r²SCAN+D3(BJ) gives COTe (#160) (+2% uniaxial deformation along [11-20]) a calculated smallest direct gap of 3.352 eV.
HSE predicts that CsHgInCl6 (#149) has a lattice constant a of 6.834 Å, a lattice constant c of 7.769 Å, a density of 3.493 g/cm³ and a mean distance to the nearest neighbour of 2.661 Å.